According to r²SCAN+SOC, C1 Si2 Sn1(100) surface [Fmm2, orthorhombic] (film 9.2 angstroms in thickness) has a calculated minimum direct energy gap of 0.805 eV.

At the r²SCAN level, a neutral germanium self-interstitial (Ge_i) in Ge2 La3 Pt4 [C2/m, monoclinic] (27-site supercell) shows a mean density of states in a window of roughly ±0.4 eV centred on EF of 0.512 states/eV per atom.

At the HSE06 level, Li1 Rb2 Sb1 [Cmcm, orthorhombic] shows a calculated band gap of 1.30 eV.

At the GLLB-SC level, Bi1 Cl1 F2 [Cmcm, orthorhombic] shows a calculated band gap of 5.90 eV.

According to r²SCAN+rVV10, neutral lithium in an interstitial position (Li_i) in Al4 Ga1 In3 N8 [P3m1, trigonal] (supercell size: 48 atoms, reference: pure elements) has an energy of formation of 1.78 eV.

According to r²SCAN, Mg2Rh3Si [Cmmm] has a cell volume per atom of 13.8 Å^3/atom.

At the PBEsol level, a neutral vacant arsenic site (Va_As) (site 1 of 5) in Al6 As5 Ga1 P2 [R3m, rhombohedral] (42-site supercell) (remark: doubtful) shows a calculated width of the largest electronic gap close to EF of 0.367 eV.

At the PBEsol level, Al3 Ga3 Y2 [R-3m, rhombohedral] (remark: without LO-TO splitting) shows a highest optical phonon frequency at Γ of 321 cm^-1.